{"compound": "CuSc5S8(310) surface", "space_group": "F-43m", "method": "r2SCAN meta-GGA", "surface energy [J m-2]": 0.66}
{"compound": "Mg6Au", "space_group": "Cmcm", "system": "(130) surface", "method": "r2SCAN meta-GGA", "surface energy [J m-2]": 0.84}